With DFT (r2SCAN), we obtain for Cr$_{2}$GeO$_{5}$ (C2/c, No. 15) a net spin moment of 0.00 μB per atom.